DFT results

Q: What does PET-OMAD-S (machine-learned potential) give for In3GaSe4 (I-42m)?
A: The formation energy is -0.44 eV atom⁻¹.